{"formula": "Lu/AlSb(001)", "xc": "r2SCAN with HSE06 band edges", "remark": "this method failed a lab check: a barrier's change between two contacts on one III–V crystal; this method failed a lab check: a barrier's change between two nitrides or other such compounds on Si or Ge", "electron Schottky barrier [eV]": 0.826, "hole Schottky barrier [eV]": 0.745}
{"formula": "FeGe on Ge(001)", "xc": "r2SCAN with HSE06 band edges", "electron Schottky barrier [eV]": 0.582, "hole Schottky barrier [eV]": 0.0710}
{"formula": "Tl/InP(100)", "xc": "r2SCAN with HSE06 band edges", "remark": "this method failed a lab check: a barrier's change between two contacts on one III–V crystal; this method failed a lab check: a barrier's change between two nitrides or other such compounds on Si or Ge", "electron Schottky barrier [eV]": 0.637, "hole Schottky barrier [eV]": 0.699}
{"formula": "V3Si on SiGe(001)", "xc": "r2SCAN with HSE06 band edges", "electron Schottky barrier [eV]": 0.670, "hole Schottky barrier [eV]": 0.364}
{"formula": "1L α-In2Se3 (octahedral In down)/Cr(100)", "xc": "r2SCAN+rVV10 with HSE06 band edges", "remark": "the sheet didn't stay whole; this method failed a lab check: a barrier's change between two contacts, against spectra", "electron Schottky barrier [eV]": 0.241, "hole Schottky barrier [eV]": 1.30}
{"formula": "V on InGaAs2(110)", "xc": "r2SCAN with HSE06 band edges", "remark": "this method failed a lab check: a barrier's change between two contacts on one III–V crystal; this method failed a lab check: a barrier's change between two nitrides or other such compounds on Si or Ge", "electron Schottky barrier [eV]": 0.00273, "hole Schottky barrier [eV]": 0.516}
{"formula": "bcc Mo(100) deposited on chalcopyrite CuAlTe2(001)", "xc": "r2SCAN+rVV10 with HSE06 band edges", "remark": "this method failed a lab check: a barrier's change between two metals on one substrate", "electron Schottky barrier [eV]": 1.79, "hole Schottky barrier [eV]": 0.320}
{"formula": "R-3m As(0001) on Cmcm BaCu4S3(010)", "xc": "r2SCAN+rVV10 with HSE06 band edges", "remark": "this method failed a lab check: a barrier's change between two metals on one substrate", "electron Schottky barrier [eV]": 0.347, "hole Schottky barrier [eV]": 0.519}
{"formula": "Pm-3m YbHg(110) on C2/m AlNbO4(110)", "xc": "r2SCAN+rVV10 with HSE06 band edges", "remark": "this method failed a lab check: a barrier's change between two metals on one substrate", "electron Schottky barrier [eV]": 0.529, "hole Schottky barrier [eV]": 4.59}
{"formula": "1L MoS2/Ti(10-10)", "xc": "r2SCAN+rVV10 with HSE06 band edges", "remark": "the sheet didn't stay whole; this method failed a lab check: a barrier's change between two contacts, against spectra", "electron Schottky barrier [eV]": 1.16, "hole Schottky barrier [eV]": 0.921}
{"formula": "fcc Ag(100) deposited on cubic RuSi(100)", "xc": "r2SCAN+rVV10 with HSE06 band edges", "remark": "this method failed a lab check: a barrier's change between two metals on one substrate", "electron Schottky barrier [eV]": 0.428, "hole Schottky barrier [eV]": 0.268}
{"formula": "hexagonal ScB2(11-20) deposited on tetragonal PtS(101)", "xc": "r2SCAN+rVV10 with HSE06 band edges", "remark": "this method failed a lab check: a barrier's change between two metals on one substrate", "electron Schottky barrier [eV]": 0.554, "hole Schottky barrier [eV]": 1.01}
{"formula": "Fm-3m ScS(100) on C2/m Sb2AsS2(20-1)", "xc": "r2SCAN+rVV10 with HSE06 band edges", "remark": "this method failed a lab check: a barrier's change between two metals on one substrate", "electron Schottky barrier [eV]": 0.0192, "hole Schottky barrier [eV]": 0.587}
{"formula": "cubic Ni3Ge(110) deposited on cubic Sc2O3(110)", "xc": "r2SCAN+rVV10 with HSE06 band edges", "remark": "this method failed a lab check: a barrier's change between two metals on one substrate", "electron Schottky barrier [eV]": 2.12, "hole Schottky barrier [eV]": 3.56}
{"formula": "1L PtSe2/Os(10-10)", "xc": "r2SCAN+rVV10 with HSE06 band edges", "remark": "the sheet didn't stay whole; this method failed a lab check: a barrier's change between two contacts, against spectra", "electron Schottky barrier [eV]": 1.30, "hole Schottky barrier [eV]": 0.439}
{"formula": "TaN(10-10) (P-6m2) deposited on orthorhombic Sc2S3(001)", "xc": "r2SCAN+rVV10 with HSE06 band edges", "remark": "this method failed a lab check: a barrier's change between two metals on one substrate", "electron Schottky barrier [eV]": 0.710, "hole Schottky barrier [eV]": 1.22}
{"formula": "film of TiAl(101) on BaF2(111)", "xc": "r2SCAN+rVV10 with HSE06 band edges", "electron Schottky barrier [eV]": 2.50}
{"formula": "AlB2-type YSi2(10-10) deposited on chalcopyrite CuInTe2(103), fit 3", "xc": "r2SCAN+rVV10 with HSE06 band edges", "remark": "this method failed a lab check: a barrier's change between two metals on one substrate", "electron Schottky barrier [eV]": 0.488, "hole Schottky barrier [eV]": 0.344}
{"formula": "bcc W(110) deposited on cubic ZnAl2O4(100), fit 2", "xc": "r2SCAN+rVV10 with HSE06 band edges", "remark": "this method failed a lab check: a barrier's change between two metals on one substrate", "electron Schottky barrier [eV]": 1.95, "hole Schottky barrier [eV]": 4.09}
{"formula": "MAX-phase Ti2GaN(0001) deposited on perovskite GdGaO3(110)", "xc": "r2SCAN+rVV10 with HSE06 band edges", "remark": "this method failed a lab check: a barrier's change between two metals on one substrate; 4f levels left out", "electron Schottky barrier [eV]": 2.06, "hole Schottky barrier [eV]": 3.76}
{"formula": "Fm-3m Al(111) on P-3m1 La2O2Se(0001), fit 3", "xc": "r2SCAN+rVV10 with HSE06 band edges", "remark": "this method failed a lab check: a barrier's change between two metals on one substrate", "electron Schottky barrier [eV]": 0.742, "hole Schottky barrier [eV]": 2.52}
{"formula": "α-Pt2Si(100) deposited on rhombohedral InF3(01-12)", "xc": "r2SCAN+rVV10 with HSE06 band edges", "remark": "this method failed a lab check: a barrier's change between two metals on one substrate", "electron Schottky barrier [eV]": 1.35, "hole Schottky barrier [eV]": 5.09}
{"formula": "cubic ZrN(100) deposited on cubic Rb2SnCl6(100)", "xc": "r2SCAN+rVV10 with HSE06 band edges", "remark": "this method failed a lab check: a barrier's change between two metals on one substrate", "electron Schottky barrier [eV]": 0.665, "hole Schottky barrier [eV]": 3.11}
{"formula": "cubic YB12(100) deposited on perovskite YScO3(100)", "xc": "r2SCAN+rVV10 with HSE06 band edges", "remark": "this method failed a lab check: a barrier's change between two metals on one substrate", "electron Schottky barrier [eV]": 2.36, "hole Schottky barrier [eV]": 3.95}